Calculated properties

Crystal & Symmetry & Method & Result \\
\hline
Sr$_2$GeO$_4$ & I4/mmm, no. 139 & HSE & calculated least direct gap 5.06 eV; calculated band gap with spin-orbit coupling 4.65 eV \\
magnesium beryllium iodide (MgBeI$_4$) & I222, no. 23 & HSE & calculated least direct gap 5.01 eV; calculated band gap with spin-orbit coupling 4.64 eV \\
Mg11Al6Ti6O32 & R-3m & HSE & calculated least direct gap 4.97 eV; density 3.60 g/cm³; energy above competing phases 50 meV/atom \\
rubidium lithium hafnium oxide (RbLiHfO$_3$) & C2/c, no. 15 & HSE & calculated least direct gap 5.93 eV \\